Calculated properties

HfZrO4 in P21/m
functional: HSE06@PBE
theoretical E_g: 6.26 eV

InGaSTe, two-dimensional (2D) nanosheet
functional: HSE06
theoretical E_g: 2.45 eV

wurtzite AlP, (101̄0) surface plane, 16.7 Å slab
functional: r2SCAN+D3(BJ)
E_vac − E_CBM: 3.74 eV

TaRu2Al in P4/mmm, Zn substituting for Al, 1 in 8
functional: PBE
a: 3.123 Å
c-axis length: 6.081 Å
average distance from the impurity site to the 8 nearest atoms: 2.690 Å
volumetric strain based on volume per atom: 0.153 %

LiInTe₂ in P3m1, trigonal, (112̄0) surface plane, 4.5 Å slab
functional: PBEsol
mean NN distance: 2.681 Å
slab thickness between the outermost nuclei: 3.181 Å
min. internuclear distance: 2.647 Å

RuIr in R-3m
functional: PBEsol
DOS within ~0.2 eV of E_F: 0.887 states/eV per atom
mean Fermi velocity ⟨v_F⟩: 7.199 10⁵ m/s

Ga₄N₃P in P3m1, trigonal, Si(P) defect, 1/4 substitution
functional: r²SCAN
remark: doubtful
DOS within ~0.4 eV of E_F: 0.072 states/eV per atom

CrOCl, two-dimensional (2D) nanosheet
functional: PBE
ionisation energy: 5.46 eV